amorphous Si₃N₄ with 4.3 NH₂ and 4.3 NH per 100 Å² of surface, methoxo(methyl)bis(methylcyclopentadienyl)hafnium adsorbed on a full inhibitor layer of acetylacetone (enol) (bound by Hacac + NH2* → C5H7O2* + NH3; 3.4 per nm²), less one molecule per cell,, 1.16 nm² supercell by ωB97M-V//r2SCAN+rVV10 (remark: not checked against measurements; one patch of a glass that a learned potential made; the slab has a lower form) => molecular adsorption energy (negative if bound) -1.09 eV
clean cobalt (0001) surface, trimethylaluminium adsorbed, 0.84 nm² supercell by rev-vdW-DF2//r2SCAN+rVV10 (remark: this method missed its lab check on desorption; a lower, reacted state exists; the adsorbed molecule has a nearly broken bond) => molecular adsorption energy (negative if bound) -1.35 eV
a-SiO₂ with an OH site density of 4.1 sites/nm², MoOF4 adsorbed on a full inhibitor layer of acetic acid (bound by AcOH + OH* → C2H3O2* + H2O; 3.4 per nm²), less one molecule per cell,, 1.45 nm² supercell by optB88-vdW//r2SCAN+rVV10 (remark: not checked against measurements; one patch of a glass that a learned potential made; the slab has a lower form) => molecular adsorption energy (negative if bound) -1.01 eV
a-HfO₂ with an OH site density of 6.7 sites/nm², (cyclopentadienyl)tris(dimethylamido)hafnium adsorbed on a full inhibitor layer of trichloro(propyl)silane (bound by Si(nPr)Cl3 + H* → SiC3H7Cl2* + HCl; 2.5 per nm²), less one molecule per cell,, 1.19 nm² supercell by rev-vdW-DF2//r2SCAN+rVV10 (remark: not checked against measurements; one patch of a glass that a learned potential made) => molecular adsorption energy (negative if bound) -0.97 eV
amorphous Si₂N₂O surface terminated with 1.7 NH₂, 3.4 OH and 3.4 NH groups per nm², Ge2H6 adsorbed, 1.18 nm² supercell by rev-vdW-DF2//r2SCAN+rVV10 (remark: not checked against measurements; one patch of a glass that a learned potential made; the slab has a lower form) => molecular adsorption energy (negative if bound) -0.41 eV
bare C54-TiSi2(001), MoCl5 adsorbed on a full inhibitor layer of butylphosphonic acid (bound by BuPO3H2 → PC4H10O3* + H*; 3.8 per nm²), less one molecule per cell,, 1.57 nm² cell by r2SCAN+rVV10 (remark: not checked against measurements; includes a rearrangement of the surface; the adsorbed precursor is ionized, so this holds only at about one per cell; the slab has a lower form) => molecular adsorption energy (negative if bound) -2.39 eV
clean ruthenium (0001) surface, HfI4 adsorbed on a full inhibitor layer of pyridine (bound by pyridine → pyridine*; 2.5 per nm²), less one molecule per cell,, 1.57 nm² supercell by rev-vdW-DF2//r2SCAN+rVV10 (remark: not checked against measurements; the inhibitors move aside, over an unknown barrier) => molecular adsorption energy (negative if bound) -3.51 eV
bare W(110), bis(ethylbenzene)molybdenum adsorbed on a full inhibitor layer of 3-hexyne (bound by hexyne → C6H9* + ½ H2; 3.4 per nm²), less one molecule per cell,, 1.48 nm² cell by optB88-vdW//r2SCAN+rVV10 (remark: not checked against measurements; a structure isn't fully relaxed) => molecular adsorption energy (negative if bound) -1.28 eV
amorphous WO₃ with 4.1 OH/nm² (model of the native oxide on W), tetrakis(dimethylamido)hafnium adsorbed on a full inhibitor layer of bis(dimethylamino)dimethylsilane (bound by SiMe2(NMe2)2 + 2 H* → SiC4H13N* + C2H7N; 2.0 per nm²), 1.46 nm² supercell by rev-vdW-DF2//r2SCAN+rVV10 (remark: not checked against measurements; one patch of a glass that a learned potential made; other bonds change too) => molecular adsorption energy (negative if bound) -0.66 eV
a-Al₂O₃ with an OH site density of 7.2 sites/nm², H2 adsorbed on a full inhibitor layer of isopropanol (bound by iPrOH + OH* → C3H7O* + H2O; 3.6 per nm²), 1.11 nm² supercell by ωB97M-V//r2SCAN+rVV10 (remark: r2SCAN+rVV10 missed its lab check on layers' densities and losses; one patch of a glass that a learned potential made; the slab has a lower form) => molecular adsorption energy (negative if bound) -0.16 eV
clean molybdenum (110) surface, hexamethyldisilazane adsorbed, 1.12 nm² supercell by r2SCAN+rVV10 => molecular adsorption energy (negative if bound) -1.08 eV
amorphous TiO2 with 4.1 OH per nm², tricarbonyl(trimethylenemethane)ruthenium adsorbed on a full inhibitor layer of ethanol (bound by EtOH + OH* → C2H5O* + H2O; 4.1 per nm²), 1.46 nm² cell by HSE06-D3(BJ)//r2SCAN+rVV10 (remark: not checked against measurements; one patch of a glass that a learned potential made) => molecular adsorption energy (negative if bound) -0.77 eV